DFT results

Calculations on an adatom of H on free-standing monolayer MoS2 (2H) under 2% biaxial compression with hybrid DFT (HSE06) (remark: not checked against measurements) yield a formation energy of the neutral defect relative to gas-phase H₂ of 1.68 eV.
With r2SCAN+rVV10, we obtain for substitutional Sn on the Se site in freestanding 2H-WSe₂ monolayer (remark: not checked against measurements) a formation energy when neutral (from α-Sn and solid Se) of 3.15 eV.
Calculations on Bi on W's site in free-standing monolayer 2H-WS2 with hybrid DFT (HSE06) (remark: a lower bound, as the guest's own compounds aren't counted; not checked against measurements) yield a formation enthalpy of the neutral defect in the W-rich limit, with the Bi chemical potential set by solid Bi of 6.95 eV and a formation enthalpy of the neutral defect in the S-rich limit, with the Bi chemical potential set by solid Bi of 4.21 eV.
Calculations on substitutional Al on the Se site in freestanding 2H-MoSe₂ monolayer with r2SCAN+rVV10 (remark: not checked against measurements) yield a formation energy when neutral (from fcc Al and solid Se) of 3.44 eV.
With hybrid DFT (HSE06), we obtain for substitutional Ni on the Mo site in freestanding 2H-MoTe₂ monolayer (remark: a hybrid suits the metal reservoir poorly; a lower bound, as the guest's own compounds aren't counted; not checked against measurements) a formation energy of the neutral defect under Mo-rich conditions, with μ_Ni referenced to fcc Ni of 2.30 eV and a formation energy of the neutral defect under Te-rich conditions, with μ_Ni referenced to fcc Ni of 1.30 eV.
Calculations on substitutional defect (O₂)_N in an unsupported h-BN monolayer with rev-vdW-DF2 (remark: not checked against measurements) yield a formation energy when neutral (from O2 gas and N2 gas) of -1.37 eV.
Calculations on an adatom of Ti on free-standing monolayer 1T-PtS2 with r2SCAN+rVV10 (remark: the same atoms are lower as another defect; not checked against measurements) yield a formation energy of the neutral defect relative to hcp Ti of -0.12 eV.